Calculated properties

crystal & symmetry & case & theory & remark & ΔE$_{sub}$ [eV] \\
\hline
orthorhombic AlCr$_{2}$VB$_{4}$ & Pmmm & W atom occupying a vanadium lattice site, on 1 of 4 sublattice sites & optB86b-vdW & doubtful: it includes the strain energy of another functional's geometry & 1.47 \\
H$_{2}$P$_{2}$ZrO$_{6}$ & - & N atom occupying an O lattice site in a sheet, on 1 of 18 sublattice sites & r2SCAN+rVV10 & - & 5.22 \\
triclinic TaHf$_{4}$Se$_{10}$ & P-1 & Ti atom occupying a Hf lattice site (site 1 of 2), on 1 of 8 sublattice sites & rVV10 & - & 0.61 \\
Mg3Cd3Zn2Se8 & P-4 & Sb substituting for Cd (site 2 of 2), 1 in 6 & r2SCAN+rVV10 & - & 3.18 \\
scheelite-type MoCaO$_{4}$ & I4$_{1}$/a & Ru atom occupying a Mo lattice site, on 1 of 4 sublattice sites & DFT-PBEsol & doubtful: it relaxed to a cell whose proportions differ from the given one's by over 8% & 5.76 \\
Cr3Si & Pm-3n & Nb substituting for Si, 1 in 8 & DFT-HSE06 & - & 3.31 \\
ZnBi2O4 & C2/m & Ge substituting for Bi, 1 in 8 & DFT-PBEsol & - & 0.46 \\
trigonal Pt$_{2}$Zr$_{2}$SSe$_{7}$ & P3m1 & Bi atom occupying a Se lattice site (site 3 of 7), on 1 of 21 sublattice sites & rVV10 & - & 2.49 \\
C11b PdTi$_{2}$ & - & Mo atom occupying a Pd lattice site, on 1 of 9 sublattice sites & DFT-PBEsol & doubtful & 1.02 \\
tetragonal CaCs$_{2}$Cl$_{2}$I$_{2}$ & I4/mmm & Te atom occupying an I lattice site, on 1 of 10 sublattice sites & DFT-PBEsol & - & 2.79 \\
orthorhombic Ga$_{6}$Mg$_{2}$Ba & Immm & La atom occupying a Ba lattice site, on 1 of 4 sublattice sites & DFT-r2SCAN & - & -0.24 \\
monoclinic HfSnK$_{2}$Se$_{4}$ & P2/m & In atom occupying a Sn lattice site, on 1 of 4 sublattice sites & vdW-DF-cx & doubtful: it includes the strain energy of another functional's geometry & 0.21 \\
rhombohedral In$_{4}$Ag$_{2}$PdBa & R-3m & Fe atom occupying a Pd lattice site, on 1 of 4 sublattice sites & DFT-r2SCAN & - & 1.77 \\
tetragonal PdRhFe$_{2}$ & P4/mmm & Au atom occupying a Pd lattice site, on 1 of 8 sublattice sites & MACE-MPA-0 (machine-learned potential) & - & 0.39 \\
rhombohedral RhNaSe$_{2}$ & R-3m & Cr atom occupying a Rh lattice site, on 1 of 7 sublattice sites & DFT (LDA) & doubtful: it includes the strain energy of another functional's geometry & 0.16 \\
ScAs & P63/mmc & Ti substituting for Sc, 1 in 16 & SG4 & - & 0.87 \\
monoclinic W$_{2}$CuYO$_{8}$ & P2/c & Ni atom occupying a Cu lattice site, on 1 of 4 sublattice sites & DFT-HSE06 & doubtful: it includes the strain energy of another functional's geometry & -0.23 \\
monoclinic In$_{2}$Ge$_{2}$O$_{7}$ & - & Be atom occupying an In lattice site, on 1 of 6 sublattice sites & r2SCAN+rVV10 & - & 1.52 \\
tetragonal Sn$_{4}$TaTi & I4/mcm & Bi atom occupying a Ta lattice site, on 1 of 4 sublattice sites & mBEEF & doubtful: it includes the strain energy of another functional's geometry & 1.37 \\
Zn$_{2}$SiO$_{4}$-V & Imma & Cd atom occupying a Zn lattice site (site 2 of 3), on 1 of 8 sublattice sites & DFT-r2SCAN & - & 1.01 \\
rhombohedral ZnMg$_{3}$Ge$_{2}$O$_{8}$ & R-3m & In atom occupying a Ge lattice site, on 1 of 4 sublattice sites & DFT-PBEsol & - & 2.84 \\
trigonal ZnCuHf & P31m & In atom occupying a Zn lattice site, on 1 of 9 sublattice sites & DFT-HSE06 & doubtful: it includes the strain energy of another functional's geometry & -0.08 \\
tetragonal ZnRhHf$_{4}$ & P4/mmm & Ti atom occupying a Hf lattice site (13-fold site), on 1 of 16 sublattice sites & DFT-HSE06 & - & 0.22 \\
tetragonal Cu$_{3}$Pt & I4/mmm & Li atom occupying a Cu lattice site (site 2 of 2), on 1 of 24 sublattice sites & DFT-HSE06 & - & -0.54 \\